First-principles data

Compound & Space group & Theory & Result \\
\hline
FeSbSe & P21/c & r2SCAN & B$_0$ 117 GPa \\
ZrNi4Al2 & P21/m & r2SCAN & ρλ product along the least favorable axis 26.1 ×10⁻¹⁶ Ω m² \\
AmBO3 & Pnma & r2SCAN & effective mass of electrons 7.20 m_e \\
cubic CaLa$_3$Fe & Pm$\bar{3}$m & r2SCAN & main component V$_{zz}$ of the EFG tensor at Ca 0.00 ×10²¹ V/m²; main component V$_{zz}$ of the EFG tensor at La 4.66 ×10²¹ V/m²; EFG asymmetry (La) 0.00; La quadrupolar coupling constant C$_Q$ (absolute value) 23.2 MHz; maximum lanthanum nuclear quadrupole resonance (NQR) frequency 4.98 MHz; main component V$_{zz}$ of the EFG tensor at Fe 0.00 ×10²¹ V/m² \\